First-principles data

At the DFT (r2SCAN) level, Cu3KRuSe4 in P2, no. 3 shows a formation energy from the elements of -0.4 eV atom⁻¹.
According to DFT-PBE, Sr2GaTaO6 in I4/m has a formation energy from the elements of -2.7 eV atom⁻¹.
According to DFT (r2SCAN), Ir6Mn6V in Cmmm, no. 65 has a formation energy from the elements of -0.4 eV atom⁻¹.
According to hybrid DFT (HSE06), Ba2MoO6Sr in R-3, no. 148 has a formation energy from the elements of -2.6 eV atom⁻¹.
At the DFT (r2SCAN) level, GeRuU in Pnma, no. 62 shows a formation energy from the elements of -0.5 eV atom⁻¹.
According to DFT (r2SCAN), B2CaNiRu2 in Cmmm, no. 65 has a formation energy from the elements of -0.4 eV atom⁻¹.
According to DFT (r2SCAN), EuGe2Ni2 in I4/mmm, no. 139 has a formation energy from the elements of -0.6 eV atom⁻¹.
At the r2SCAN+D4 level, AgI in R3m, no. 160 shows a formation energy from the elements of -0.2 eV atom⁻¹. Experiment gives AgI (iodargyrite, P63mc) a formation enthalpy of -61.8 kJ/mol (298 K).
At the hybrid DFT (HSE06) level, CsBF4 in P4/nbm shows a formation energy from the elements of -3.2 eV atom⁻¹. Experiment gives CsBF4 (Pnma) a formation enthalpy of -1887.8 kJ/mol, or -3.261 eV/atom (298 K).
At the hybrid DFT (HSE06) level, rock-salt SSr in Fm-3m, no. 225 shows a formation energy from the elements of -2.3 eV atom⁻¹. Experiment gives it a formation enthalpy of -473 kJ/mol (298 K).
At the r2SCAN+U level, LiFeSiO4 in Pc shows a formation energy from the elements of -2.4 eV atom⁻¹.
According to DFT (r2SCAN), Ga2Mg4SiY2 in Amm2, no. 38 has a formation energy from the elements of -0.4 eV atom⁻¹.
According to DFT-PBE, SiO2 in P21/c has a formation energy from the elements of -2.5 eV atom⁻¹. In the lab, SiO2 (phase not stated) shows a formation enthalpy of -910.7 kJ/mol, or -3.146 eV/atom (298 K).
At the DFT-PBE level, Cu3O4V in I-42m, no. 121 shows a formation energy from the elements of -1.2 eV atom⁻¹.
According to DFT-PBE, BeF3Li in C2221, no. 20 has a formation energy from the elements of -3.1 eV atom⁻¹. In experiments on BeF3Li (phase not stated), the formation enthalpy is -394.8 kcal/mol (298 K).
At the DFT (r2SCAN) level, CuGd2Sb2 in P63/mmc, no. 194 shows a formation energy from the elements of -1.0 eV atom⁻¹.
At the DFT (r2SCAN) level, AsHf2SbTi2 in I4mm, no. 107 shows a formation energy from the elements of -0.8 eV atom⁻¹.
According to vdW-DF3-opt2, Au4HoMg3 in Im-3m, no. 229 has a formation energy from the elements of -0.6 eV atom⁻¹.
According to hybrid DFT (HSE06), LaO7RbTa2 in P312, no. 149 (no spin) has a formation energy from the elements of -2.9 eV atom⁻¹.
According to DFT (r2SCAN), Ru3Si2Zn in P4/mmm, no. 123 has a formation energy from the elements of -0.5 eV atom⁻¹.
At the r2SCAN+rVV10 level, NbO4Tl3 in Imm2, no. 44 shows a formation energy from the elements of -1.7 eV atom⁻¹.
At the DFT-PBE level, CdHfO3 in R-3, no. 148 shows a formation energy from the elements of -2.5 eV atom⁻¹.
At the hybrid DFT (HSE06) level, Li2N2Ti in P-3m1, no. 164 shows a formation energy from the elements of -1.1 eV atom⁻¹.
At the DFT (r2SCAN) level, Na2O6RuTa in R3, no. 146 shows a formation energy from the elements of -2.1 eV atom⁻¹.
According to DFT (r2SCAN), FeO4P in P2, no. 3 has a formation energy from the elements of -2.1 eV atom⁻¹. Experiment gives FeO4P (phase not stated) a formation enthalpy of -1297.5 kJ/mol, or -2.2413 eV/atom (298 K).
At the DFT (r2SCAN) level, HfW2O6 in P42/mnm shows a formation energy from the elements of -2.5 eV atom⁻¹.
At the r2SCAN+U level, F5FeKRb2 in Pccn, no. 56 shows a formation energy from the elements of -2.8 eV atom⁻¹.
At the DFT-PBE level, H6O7Si5 in C2, no. 5 shows a formation energy from the elements of -1.6 eV atom⁻¹.
According to r2SCAN+rVV10, Ba5F10H2Se3 in P1, no. 1 has a formation energy from the elements of -3.1 eV atom⁻¹.
At the DFT (r2SCAN) level, NbV2O7 in R-3m shows a formation energy from the elements of -2.7 eV atom⁻¹.
At the DFT (r2SCAN) level, B5CeRu6 in P-6, no. 174 shows a formation energy from the elements of -0.3 eV atom⁻¹.
According to DFT (r2SCAN), La3ZrSb2As3 in P63/mcm has a formation energy from the elements of -1.4 eV atom⁻¹.